Simulation summary

r2SCAN run on CaYAlO4 (space group I4mm) finished: density ρ = 4.67 g/cm^3, energy relative to competing phases = 16 meV per atom, cohesion energy = 6.53 eV/atom
r²SCAN+rVV10 run on KB2F7 (space group C2) finished: density ρ = 2.22 g/cm^3, cohesion energy = 5.12 eV/atom